Simulation summary

compound  symmetry  case  theory  remark  ionization energy [eV]
RbAuS2(101) surface  P4/mbm  d_slab = 14.5 Å  DFT-PBEsol  -  4.45
HgIn4P4S(11-20) surface  R3m  d_slab = 6.2 Å  DFT-HSE06  -  5.74
KIrS2(11-20) surface  P-3m1  d_slab = 3.7 Å  HSE12+SOC  -  3.86
YScIn2N4(010) surface  P21/m  d_slab = 6.6 Å  DFT-HSE06  -  4.58
K3VO4(100) surface  I-42m  d_slab = 5.6 Å  DFT-r2SCAN  -  3.91
Cs2InCrI6(110) surface  Fm-3m  d_slab = 8.3 Å  DFT-HSE06  not the ground state  6.27
K2AgAuS2(100) surface  C2/m  d_slab = 12.1 Å  HSE03  -  4.45
LaVO4(001) surface  I41/a  d_slab = 8.9 Å  DFT-HSE06  -  7.82